r²SCAN+rVV10 gives P-4m2 InGaP2(112) [zincblende (110)] on Fm-3m SrTe(100) an ideal work of separation (W_sep) of 0.39 J/m², a closest atomic contact across the interface of 2.99 Å and an interfacial dipole energy of 0.92 eV.